{"formula": "CsTaI3", "sg": "P63/mmc", "xc": "DFT-r2SCAN", "enthalpy of formation [eV atom⁻¹]": -0.9}
{"formula": "hexagonal Br3 H1 Sn1", "sg": "P6_3", "xc": "DFT (LDA)", "calculated direct band gap [eV]": 2.982}
{"formula": "tetragonal Ti4 W5", "sg": "I4/mmm", "xc": "MACE-MPA-0 (machine-learned potential)", "C44 [GPa]": 52.52, "Poisson's ratio (Voigt–Reuss–Hill average)": 0.353, "isotropic aggregate VP [km s⁻¹]": 4.746, "polycrystalline transverse sound velocity [km s⁻¹]": 2.263, "θD^el [K]": 298.6}
{"formula": "orthorhombic Ag3 Gd1 In3 Y2", "sg": "Amm2", "case": "under biaxial strain of -0.5% in the (001) plane", "xc": "DFT-r2SCAN", "electronic density of states near the Fermi level (within about 0.2 eV) [states/eV per atom]": 0.400, "degree of spin polarisation around EF [%]": -6.69, "largest atomic spin magnetic moment [Bohr magnetons]": 6.872}